crystal & system & functional & remark & mean tilt of the tails from the surface normal [degrees] \\
\hline
clean Cu(111) single-crystal surface & ordered monolayer of the carboxylic acid C13H10O2 (R-COOH → RCOO* + ½ H2, R = biphenyl-4-yl), 4.55 molecules per square nanometre, with 2 in the computational cell & rev-vdW-DF2 & this kind of calculation missed its lab check; such tilts were far too large & 2 \\